[HSE06] bixbyite In2O3 in Ia-3, complex of Al incorporated on the In sublattice and Mo incorporated on the In sublattice, charge +2, spin 1/2, on the In site with 6 O at a mean 2.18 Å and the In site with 6 O at a mean 2.19 Å, about C1 symmetry, nucleus: In with 6 O at 2.11 to 2.27 Å, 3.34 Å from the atom with the most spin (remark: the isotropic part lacks core polarization): ¹¹⁵In hyperfine A-tensor eigenvalue with the smallest absolute value = 215 MHz, A(¹¹⁵In) principal value (second largest in magnitude) = 215 MHz, largest-magnitude principal component of the indium-115 hyperfine interaction = 229 MHz